compound  symmetry  functional  net moment [μB per atom]
Sr5Ca3Si4  Pm  r²SCAN+rVV10  0.0
monoclinic CoFe$_{3}$O$_{16}$P$_{4}$  Pm  r²SCAN+U  0.0
orthorhombic O$_{4}$SnV  Cmmm  r²SCAN+U  0.2
triclinic Li$_{7}$O$_{16}$W$_{5}$  P1  r²SCAN+U  0.0
CuNbO3F  P-1  r²SCAN+U  0.0
monoclinic AlLaZn  C2/m  r²SCAN  0.0
Fe13Ge3  Pm-3m  r²SCAN  2.1
niobium germanium carbide MAX phase  P6$_{3}$/mmc  r²SCAN  0.0